Calculations on a (010)-oriented Sr₆S₅Se surface (C2/m) (6.4-Å-thick slab) with r2SCAN+rVV10 yield an E_surf of 1.11 J m-2.

Calculations on Zn₃Al (R-3m) with DFT-PBEsol yield a DOS near EF (about ±0.2 eV) of 0.299 states/eV per atom and an average electron speed at the Fermi level of 11.02 10⁵ m/s.

Calculations on a neutral missing Ti atom in Ti₂V₂W₃ (R-3m) (28-atom supercell, elemental reference states) with r2SCAN+rVV10 yield a formation energy of 3.13 eV.

With DFT-r2SCAN, we obtain for a neutral Zn interstitial in Y₂ScZn (P4mm) (32-atom supercell, elemental reference states) a formation energy of 0.43 eV.

Calculations on a film, in (10-11) orientation, of Ir₃Sn₄ (approximately 7 Å thick, with Pb on the outermost Sn sites) with DFT-r2SCAN yield a workfunction of 4.00 eV.

With DFT-r2SCAN, we obtain for Sc-site Y (site 2 of 2) in ScInGaN₃ (P3m1) (1 in every 6 substituted) a lattice constant a of 3.428 Å, a unit-cell parameter c of 16.48 Å, a mean dopant–neighbour distance over the 4 closest atoms of 2.217 Å and an atomic volume change ΔΩ/Ω0 of 1.449 %.

Calculations on a neutral Mo interstitial in MoO₂Cl₂ (Cc) (30-atom host supercell) with mBEEF yield a total magnetization of the cell of 2 μ_B and a largest on-site spin moment of 2.491 μ_B.

With DFT-HSE06, we obtain for a neutral Zn interstitial in Rb₂Zn₃O₄ (C2/c) (36-atom host supercell) a theoretical largest eigenvalue gap in the neighborhood of the Fermi level of 2.877 eV and a theoretical electronic gap between occupied and empty levels of 2.877 eV.

Calculations on MgCN2 (P63/mmc) with DFT-HSE06 yield a formation enthalpy of -0.64 eV per atom. When MgCN2 (R-3m) is measured, the formation enthalpy is -61 kcal/mol (298 K).

Calculations on Mg₂Ga₂S₅ (C2/m) with r2SCAN+D3(BJ) yield a hole effective mass (harmonic mean over directions) of 0.842 m_0.

Calculations on N-site Se (site 1 of 4) in Hf₃N₂O₃ (Cm) (1 in every 8 substituted) with GW (G0W0 from r2SCAN) (remark: doubtful) yield a theoretical largest eigenvalue gap in the neighborhood of the Fermi level of 1.388 eV.

With DFT-PBEsol, we obtain for a (100)-oriented Hf₂NiZnN surface (P4/nmm) (13.6-Å-thick slab) a workfunction of 3.84 eV.

Calculations on a (110)-oriented RhPdNiAl surface (F-43m) (6.3-Å-thick slab) with DFT-PBEsol yield a mean distance to the closest neighbouring atom of 2.503 Å, a slab thickness d between the centres of the outermost atoms of 4.261 Å and a shortest interatomic contact of 2.460 Å.

Calculations on a neutral In-on-Hf antisite (site 1 of 2) in CuInHf2O6 (R3) (40-atom cell) with RS-DDH (remark: doubtful) yield a total magnetization of the cell of 1 μ_B.

With DFT-PBEsol, we obtain for Se-site Bi (site 2 of 8) in V₉Se₈ (P1) (1 in every 16 substituted) a DOS near EF (about ±0.4 eV) of 0.657 states/eV per atom.

Calculations on a neutral missing Nb atom (next to 3 S and 3 Se) in Nb₂Sn₂S₇Se (P3m1) (36-atom supercell, elemental reference states) with vdW-DF2 (remark: doubtful: it includes the strain energy of another functional's geometry) yield a formation energy of 3.46 eV.

With DFT-PBEsol, we obtain for N substituting for C (next to 4 Si) in Ge3Si11C2 (P1) (1 in 4) a substitution energy of -1.23 eV.

Calculations on a (100)-oriented NiIn₃ surface (P4₂/mnm) (13.5-Å-thick slab) with DFT-PBEsol yield a DOS near EF (about ±0.2 eV) of 0.541 states/eV per atom.

With DFT-HSE06, we obtain for hexagonal Cr₂N a DOS near EF (about ±0.4 eV) of 0.618 states/eV per atom.

Calculations on Cu₄ICl₃ (P-43m) with DFT (LDA) yield a me* of 0.24 m_0.

Calculations on InGa3N2As2 (Pm) with BEEF-vdW yield a DOS near EF (about ±0.4 eV) of 0.100 states/eV per atom.

With DFT-HSE06, we obtain for Sr₃Ga₂P₄ (C2/c) a theoretical band gap Eg of 1.78 eV.

Calculations on C-site N (next to 6 Zr) in HfZr₃C₄ (R-3m) (1 in every 16 substituted) with MACE-MPA-0 (machine-learned potential) yield a substitution energy of -2.07 eV.

Calculations on a neutral missing O atom (site 6 of 8) in HfNbTi₂O₈ (Pmm2) (24-atom supercell, elemental reference states) with DFT-r2SCAN yield a formation energy of 6.09 eV.

With DFT-PBEsol, we obtain for a (010)-oriented Au₆Ag₅Sn surface (C2/m) (13.1-Å-thick slab) a DOS near EF (about ±0.2 eV) of 0.285 states/eV per atom.

Calculations on the (110) surface of Mo8Cr (I4/mmm) (13.1 Å film) with DFT-r2SCAN yield a DOS near EF (about ±0.2 eV) of 0.706 states/eV per atom.

With DFT-HSE06, we obtain for a neutral missing In atom (site 1 of 4) in In₄Al₃P₆As (P1) (28-atom supercell, elemental reference states) (remark: doubtful: it includes the strain energy of another functional's geometry) a formation energy of 5.06 eV.

With DFT-r2SCAN, we obtain for Ca-site Ag in CaTiSb₂ (R3m) (1 in every 7 substituted) a lattice constant a of 4.075 Å, a unit-cell parameter c of 22.04 Å, a mean dopant–neighbour distance over the 6 closest atoms of 3.108 Å and an atomic volume change ΔΩ/Ω0 of -1.223 %.

With DFT-PBEsol, we obtain for the (11-20) surface of CdHgTe2 (P3m1) (9.2 Å film) an electron affinity χ of 4.03 eV.

With PBEsol+SOC, we obtain for Y₁₁ErO₁₈ (P31m) (remark: doubtful) a largest on-site spin moment of 2.730 μ_B and a magnitude of the largest atomic orbital magnetic moment of 3.307 μ_B.

With PBEsol+D3, we obtain for LiH₃SO (C2/m) (remark: doubtful) a hole effective mass (harmonic mean over directions) of 1.671 m_0.

With r2SCAN+D3(BJ)+SOC, we obtain for Ge-site In in SnGe₂SiO₈ (P2/m) (1 in every 8 substituted) a theoretical largest eigenvalue gap in the neighborhood of the Fermi level of 2.719 eV and a theoretical electronic gap between occupied and empty levels of 0.000 eV.